Calculated properties

1. Al3SbTe2 (P3m1, no. 156), hydrogen at an interstitial site: the study of a defect (r2SCAN+rVV10, against HSE06's band edges) defect formation energy E_f (E_F at midgap, most favorable chemical potentials) 0.84 eV